Computed values

Task: estimate the hybrid DFT (HSE06) result for Au₅Cu₅Sn₂ (P2) (1/1 SL).
Answer: computed energy gap 0.00 eV

Q: What does B1WC give for BaSrO2 (P-6m2) (1 + 1 superlattice)?
A: The computed energy gap is 4.00 eV.

Task: estimate the DFT (LDA) result for InPbTi₄ (Amm2) (1/1 SL).
Answer: computed energy gap 0.00 eV

Task: estimate the HISS result for Au₂Ba₂GaSn (Pmc2₁) (1/1 SL).
Answer: computed energy gap 0.00 eV

Q: What does r2SCANh give for ZnHg2TeSe2 (Cmc21)?
A: The computed energy gap is 0.61 eV.

Task: estimate the hybrid DFT (HSE06) result for GeO₄Ti (P2₁) (2/2 SL).
Answer: computed energy gap 5.68 eV

Q: What does DFT (LDA) give for SmScP2 (R-3m)?
A: The computed energy gap is 0.00 eV.

Q: What does DFT (LDA) give for Hf2AuIn (I4/mmm)?
A: The computed energy gap is 0.00 eV.

Task: estimate the optB88-vdW result for Co₂GaSr (Pmmn).
Answer: computed energy gap 0.00 eV

Task: estimate the AM05 result for CrMnTi₄ (Cmmm) (1/1 SL).
Answer: computed energy gap 0.00 eV

Q: What does hybrid DFT (HSE06) give for CdHgSe₂ (P-4m2) (3/3 SL)?
A: The computed energy gap is 0.25 eV.

Q: What does HISS give for Cu₂Pt₃ (R-3m)?
A: The computed energy gap is 0.00 eV.

Task: estimate the hybrid DFT (HSE06) result for HfTiV6 (P4mm) (1 + 1 superlattice).
Answer: computed energy gap 0.00 eV

Task: estimate the DFT-PBEsol result for GeLa₂Lu₂OSi (P4/mmm) (2/2 SL).
Answer: computed energy gap 0.00 eV

Task: estimate the HISS result for NiGe2 (Fm-3m).
Answer: computed energy gap 0.00 eV

Q: What does PBEsol+SOC give for Co₄IrPtTi₂ (P4/mmm) (1/1 SL)?
A: The computed energy gap is 0.00 eV.

Task: estimate the hybrid DFT (HSE06) result for delafossite copper aluminum oxide (R-3m).
Answer: computed energy gap 3.49 eV

Task: estimate the revM06 result for SnGeS2 (Pmc21) (3 + 3 superlattice).
Answer: computed energy gap 2.99 eV

Q: What does DFT (r2SCAN) give for Co₃Rh₃V₂ (R-3m) (1/1 SL)?
A: The computed energy gap is 0.00 eV.

Task: estimate the DFT (r2SCAN) result for Fe₂NbPt (P4/mmm).
Answer: computed energy gap 0.00 eV

Q: What does mBEEF give for Lu6InPbC2 (P4/mmm) (1 + 1 superlattice)?
A: The computed energy gap is 0.00 eV.

Task: estimate the hybrid DFT (HSE06) result for Bi₂PPb₂SbZn₂ (P1).
Answer: computed energy gap 0.00 eV

Q: What does MS-PBEl give for Ru4SiGe (Pmc21) (1 + 1 superlattice)?
A: The computed energy gap is 0.00 eV.

Q: What does MS2 give for Cd₂MgSe₂Te (Imm2)?
A: The computed energy gap is 1.27 eV.